{"formula": "chlorinated monoclinic HfO2(-111), with 2.3 terminal Cl and 6.9 bridging Cl per nm²", "case": "reaction Cl* + Hf(MeCp)2Me(OMe) → OMe* + Hf(MeCp)2MeCl (Hf(MeCp)2Me(OMe) = methoxo(methyl)bis(methylcyclopentadienyl)hafnium), 1.31 nm² cell", "xc": "rev-vdW-DF2//r²SCAN+rVV10", "remark": "not checked against measurements; includes the strain of a crowded layer", "reaction energy before product desorption, relative to the separated reactants [eV]": -0.90, "E(separated products) − E(separated reactants) [eV]": -0.36, "E_des of the gaseous product [eV]": 0.54}